Task: estimate the PBEsol result for NaMgZn3P3 (R3m).
Answer: hole mass in the heaviest direction 6.65 mₑ, density-of-states mass of the holes 1.35 mₑ, holes' distance to the next band at their edge 0.00 eV, holes' least distance to the next band, among the states near their edge 0.00 eV and complexity factor of the electrons 3.3

Q: What does r²SCAN give for CsMo₂O₈Sb (Pcc2) (remark: or more)?
A: The hole mass in the heaviest direction is 50 mₑ.

Task: estimate the r2SCAN+rVV10 result for In₂STe₂ (Cc).
Answer: hole mass in the heaviest direction 3.56 mₑ, holes' distance to the next band at their edge 0.10 eV, electrons' least distance to the next band, among the states near their edge 0.13 eV, holes' least distance to the next band, among the states near their edge 0.04 eV, distance from the electrons' edge to the other spin's 0.00 eV and distance from the holes' edge to the other spin's 0.00 eV

Q: What does r2SCAN+rVV10 give for Cd2SbI (P-4m2)?
A: The hole mass in the heaviest direction is 2.49 mₑ, the holes' distance to the next band at their edge is 0.00 eV, the electrons' least distance to the next band, among the states near their edge is 1.41 eV, the holes' least distance to the next band, among the states near their edge is 0.00 eV, the distance from the electrons' edge to the other spin's is 0.00 eV and the distance from the holes' edge to the other spin's is 0.00 eV.

Task: estimate the r²SCAN result for BGaO₄Sn (Pnma).
Answer: hole mass in the heaviest direction 2.82 mₑ, holes' distance to the next band at their edge 0.45 eV, electrons' least distance to the next band, among the states near their edge 0.00 eV, holes' least distance to the next band, among the states near their edge 0.23 eV, distance from the electrons' edge to the other spin's 0.00 eV and distance from the holes' edge to the other spin's 0.00 eV

Task: estimate the r²SCAN result for BeWN2 (R3m).
Answer: hole mass in the heaviest direction 0.93 mₑ, density-of-states mass of the holes 0.47 mₑ, holes' distance to the next band at their edge 3.00 eV, holes' least distance to the next band, among the states near their edge 3.00 eV and limited density-of-states mass of the electrons 3.07 mₑ

Q: What does r2SCAN+rVV10 give for beta-BiI (C2/m)?
A: The hole mass in the heaviest direction is 10.49 mₑ, the holes' distance to the next band at their edge is 0.50 eV, the electrons' least distance to the next band, among the states near their edge is 0.33 eV, the holes' least distance to the next band, among the states near their edge is 0.31 eV and the mean mass of the heavier carrier is 0.78 mₑ.

Task: estimate the r2SCAN+rVV10 result for CaInBr3 (Cmcm).
Answer: hole mass in the heaviest direction 2.13 mₑ, holes' distance to the next band at their edge 0.90 eV, electrons' least distance to the next band, among the states near their edge 0.74 eV, holes' least distance to the next band, among the states near their edge 0.41 eV, distance from the electrons' edge to the other spin's 0.00 eV and distance from the holes' edge to the other spin's 0.00 eV